| formula | symmetry | system | functional | result |
|---|---|---|---|---|
| monoclinic YS2 (yttrium disulfide) | P2_1/c | - | r2SCAN+rVV10 | calculated bandgap 0.6 eV |
| rhombohedral MgNiO2 (magnesium nickel oxide) | R-3m | temperature: 300 | hybrid DFT (HSE06) | four-phonon scattering fraction for heat-carrying phonons at room temperature (BTE, HSE06) 6.1 %; Λ50 at room temperature (phonon BTE, HSE06) 44.4 nm |
| stibnite antimony trisulfide | Pnma | - | a photodiode's simulation (drift-diffusion, with HSE06's gap and AMSET on r2SCAN's bands) | bandwidth (BW) as a photodiode 1.38 GHz; bandwidth-efficiency product 1.38 GHz; photodiode saturation current density 468.6 A/cm²; quantum efficiency η at λ = 355 nm 100 % |
| Au3Hg | Pmma | - | DFT (r2SCAN) | D_calc 16.27 g/cm^3; decomposition energy (negative if stable) 25 meV/atom; atomisation energy per atom 2.64 eV atom⁻¹; electronic density of states at the Fermi level N(EF) 0.28 per eV per atom |
| trigonal BeGaAsTe | P3m1 | - | r2SCAN+rVV10 | D_calc 5.19 g/cm^3; decomposition energy (negative if stable) 26 meV/atom; atomisation energy per atom 3.55 eV atom⁻¹ |
| tetragonal LuS2 (lutetium sulfide) | P4/nmm | - | DFT (r2SCAN) | energy width ΔE of the transparent range above the lowest plasmon resonance 0.00 eV; bandwidth of hyperbolic dispersion 2.03 eV; C*ab 45; lightness index L* 74; a* 5; CIE 1976 colour parameter b* 44 |
| monoclinic SrIr2O4 (strontium iridium oxide) | P2_1/m | - | DFT (r2SCAN) | formation energy per atom -1.4 eV atom⁻¹ |
| rhombohedral MgSb2Te4 | R-3m | carriers: holes, per-atom: 0.05 | DFT (r2SCAN) | r2SCAN Tc for p-type doping of 0.05 holes per atom 0.0 K; r2SCAN-based critical temperature for superconductivity in anisotropic theory under p-type doping of 0.05 holes per atom 0.1 K; electron-phonon coupling strength calculated with r2SCAN at a hole concentration of 0.05 per atom 0.33; logarithmic average phonon frequency ω_log at 0.05 holes per atom in r2SCAN 9.1 meV |
| CuAu-I ordered InGaAs2(100) surface | P-4m2 | - | r2SCAN+rVV10 | surface energy γ 0.8 J/m² |
| Cd2InBi5 | Cm | - | r2SCAN+rVV10 | volume per atom 30 Å^3/atom |
| triclinic K3V5O14 (potassium pentavanadate) | P-1 | - | r2SCAN+rVV10 | formation energy per atom -2.5 eV atom⁻¹ |
| trigonal Zr4CN3(01-12) surface | P-3m1 | - | DFT (r2SCAN) | work function Φ 3.6 eV |